cyclo[C(O)CCHCHCHCCH2CH2] adsorbed on Rh(211) was studied in rev-vdW-DF2, where its shortest interfacial O–Rh bond, adsorbate O to surface Rh equals 2.19 Å, its shortest interfacial C–Rh bond, adsorbate C to surface Rh equals 2.03 Å, its length of the O–C bond in the adsorbed state equals 1.29 Å and its maximum C-C bond length within the adsorbate equals 1.55 Å.